Computed values

NbSi2 (space group P6222), P on Si's site near Si on Nb's site; DFT (r2SCAN) (remark: another form has nearly the same energy); displacement of the P atom from the nearest ideal Si lattice site: 0.12 angstrom